Calculated properties

At the r2SCAN+rVV10 level, BaCdZnAs2 (Cmme) shows a formation enthalpy of -0.77 eV/atom.

At the r2SCAN+rVV10 level, the (01-11) surface of Sr2CdS3 (P-3m1) shows a surface formation energy of 0.72 J/m^2.

At the r²SCAN level, a TlCuZn14S16(201) slab (P-4m2) (remark: may be polar) shows a surface formation energy of 0.63 J/m^2.

At the HSE06 level, Na3NbO4 (P2/c) shows a calculated Eg (direct) of 5.62 eV and a bandgap calculated with spin–orbit coupling (SOC) of 5.55 eV.

According to r2SCAN+U, La2NiGeO6 (R-3) has a bulk modulus K of 177 GPa.

At the r2SCAN+rVV10 level, BaAg2GeS4 (I222) shows a calculated E_gap of 1.00 eV. Experimentally, BaAg2GeS4 (tetragonal, I-42m) has a band gap of 2.12 eV.

At the r²SCAN level, Pd8Zn2Se (P4/mmm) shows a mass density of 10.50 g/cm3, an E_hull (compound itself excluded from the hull) of 24 meV atom⁻¹, a cohesive energy of 3.80 eV/atom and a Fermi-level density of states of 0.61 per eV per atom.

According to HSE06, ordered Mg0.2Cd0.2Zn0.6O (P21/c) has a calculated Eg (direct) of 2.60 eV, a mass density of 5.18 g/cm3 and an E_hull (compound itself excluded from the hull) of 49 meV atom⁻¹.